Simulation summary

Sc-doped layered hexagonal GaN (41.7% of cation sites, layers held flat), fully relaxed, single Ga₂₈Sc₂₀N₄₈ SQS by PBEsol (remark: not checked against measurements) => energy relative to the wurtzite phase 119.0 meV per formula unit
indium-doped AlN, rocksalt phase, doping level 33.3% of cation sites, fully relaxed, single Al₃₂In₁₆N₄₈ SQS by r2SCAN+rVV10 (remark: this method missed its lab check) => energy relative to the wurtzite phase 530.1 meV per formula unit
In-substituted AlN in the zinc blende structure, with an In cation site fraction of 16.7%, fully relaxed, single Al₄₀In₈N₄₈ SQS by r2SCAN (remark: not checked against measurements) => energy relative to the wurtzite phase -12.6 meV per formula unit
layered hexagonal polymorph of Al₀.₇₅Sc₀.₂₅N (kept unbuckled) with magnesium on 6.25% of the metal sites and 2.08% of the nitrogen sites vacant for charge balance, fully relaxed, single Al₃₃Sc₁₂Mg₃N₄₇ SQS by r2SCAN (remark: not checked against measurements) => energy relative to the wurtzite phase 91.2 meV per formula unit
zinc blende Al0.67Sc0.33N with Mg on 6.25% of the cation sites and compensating vacancies on 2.08% of the N sites, stress-free, one quasi-random Al29Sc16Mg3N47 cell by HSE06 on r2SCAN+rVV10 geometries (remark: not checked against measurements) => energy relative to the wurtzite phase 134.1 meV per formula unit
La-doped layered hexagonal Ga₀.₇₅Sc₀.₂₅N (8.33% of cation sites, layers held flat), fully relaxed, single Ga₃₂Sc₁₂La₄N₄₈ SQS by PBEsol (remark: not checked against measurements) => energy relative to the wurtzite phase 229.4 meV per formula unit
rs-Zn₀.₆₇Mg₀.₃₃O with 12.5% Ga and 6.25% charge-compensating vacancies on the cation sites, fully relaxed, single Zn₂₃Mg₁₆Ga₆O₄₈ SQS by r2SCAN (remark: the same calculation in r2SCAN+rVV10 missed its lab check) => energy relative to the wurtzite phase -6.8 meV per formula unit
zinc blende AlN co-doped with 8.33% B and 8.33% Lu on the cation sites, fully relaxed, single Al₄₀B₄Lu₄N₄₈ SQS by r2SCAN+rVV10 (remark: not checked against measurements) => energy relative to the wurtzite phase 48.5 meV per formula unit
rock salt Al0.75Sc0.25N with Be on 18.8% of the cation sites and compensating vacancies on 6.25% of the N sites, stress-free, one quasi-random Al27Sc12Be9N45 cell by r2SCAN (remark: the same calculation in r2SCAN+rVV10 missed its lab check) => energy relative to the wurtzite phase 150.7 meV per formula unit
rock salt AlN with Y on 33.3% of the cation sites, stress-free, one quasi-random Al32Y16N48 cell by r2SCAN+rVV10 (remark: this method missed its lab check) => energy relative to the wurtzite phase 285.5 meV per formula unit
La-substituted Al₀.₈₃Sc₀.₁₇N in the zinc blende structure, with a La cation site fraction of 4.17%, fully relaxed, single Al₃₈Sc₈La₂N₄₈ SQS by r2SCAN+rVV10 (remark: not checked against measurements) => energy relative to the wurtzite phase 77.4 meV per formula unit
rock salt Al0.67Sc0.33N with In on 8.33% of the cation sites, stress-free, one quasi-random Al28Sc16In4N48 cell by PBEsol (remark: the same calculation in r2SCAN+rVV10 missed its lab check) => energy relative to the wurtzite phase 82.8 meV per formula unit
Mg+Ti co-substituted rocksalt Al₀.₆₇Sc₀.₃₃N (cation-site fractions: 2.08% Mg, 2.08% Ti), fully relaxed, single Al₃₀Sc₁₆TiMgN₄₈ SQS by r2SCAN+rVV10 (remark: this method missed its lab check) => energy relative to the wurtzite phase 84.3 meV per formula unit
zinc and tantalum co-doped GaN, hexagonal BN-like polymorph with planarity enforced, 16.7% and 8.33% of cation sites respectively, fully relaxed, single Ga₃₆Zn₈Ta₄N₄₈ SQS by r2SCAN+rVV10 (remark: not checked against measurements) => energy relative to the wurtzite phase 372.1 meV per formula unit
Zn+Ti co-substituted rocksalt AlN (cation-site fractions: 12.5% Zn, 12.5% Ti), fully relaxed, single Al₃₆Zn₆Ti₆N₄₈ SQS by r2SCAN (remark: the same calculation in r2SCAN+rVV10 missed its lab check) => energy relative to the wurtzite phase 290.7 meV per formula unit
Cd-doped layered hexagonal ZnO (50% of cation sites, layers held flat), fully relaxed, single Zn₂₄Cd₂₄O₄₈ SQS by r2SCAN+rVV10 (remark: not checked against measurements) => energy relative to the wurtzite phase 55.5 meV per formula unit